Computed values

[r2SCAN ΔSCF on r2SCAN+rVV10 geometries] Ru(0001), with a quarter layer of O in hcp hollows (2×2), C atom (bonded to H, 2 C and Ru; one of 9 alike) of intact adsorbed RuCp2, coverage 0.99 per nm² (remark: not checked against measurements): initial-state part of the C 1s shift (relative to C bonded to H, 2 C and Ru in gaseous RuCp2, after adding the adsorbate-free surface's work function) = 1.27 eV
[r2SCAN ΔSCF on r2SCAN+rVV10 geometries] clean (100)-oriented TiN surface, C atom (bonded to 2 O and C, and to N of the surface) of intact adsorbed tBuCOOH, 0.86 nm⁻² coverage (remark: not checked against measurements; at best metastable, as a reacted form is lower): initial-state part of the C 1s shift (relative to C bonded to 2 O and C in gaseous tBuCOOH, after adding the adsorbate-free surface's work function) = -0.20 eV